compound, symmetry, case, theory, remark, result
A15 Ta3Au, Pm-3n, +1.2% [110] uniaxial strain, EAM (force field), -, "energy relative to the unstrained cell 0.975 meV/atom; uniaxial stress, positive in tension 1.394 GPa"
orthorhombic MnNi2, Cmcm, -, DFT-PBEsol, not the ground state; without LO-TO splitting, highest zone-center phonon frequency 315 cm-1
tetragonal YTaN2O, P4mm, -, WC, doubtful: it relaxed to a cell whose proportions differ from the given one's by over 8%, formation energy -2.14 eV/atom
triclinic C16H16N2Se4, P-1, -, DFT (r2SCAN), -, mean electronic relative permittivity 3.761; long-wavelength refractive index (mean over directions) 1.939
Ag5Si, P-62m, -, DFT (LDA), -, volume 15.9 Å³/atom
monoclinic K2OsRuF12, C2, -, DFT-PBEsol, -, density 3.317 g/cm³; mean distance to the nearest neighbour 1.976 Å; lattice constant a 12.25 Å; lattice constant b 9.655 Å; lattice constant c 5.689 Å; β of the conventional cell 117.2 °
orthorhombic BeSiAs2, Amm2, -, MS1, -, hole mass (harmonic mean over directions) 0.353 m_e
monoclinic Ca2Ag2ZnNi7, Pm, -, MACE-MPA-0 (machine-learned potential), -, shear modulus (Hill average) 48.02 GPa; Young's modulus (Hill average) 123.6 GPa; Poisson's ratio (Hill average) 0.287; longitudinal speed of sound in a polycrystal 4.691 km/s; transverse speed of sound in a polycrystal 2.564 km/s; elastic Debye temperature 348.1 K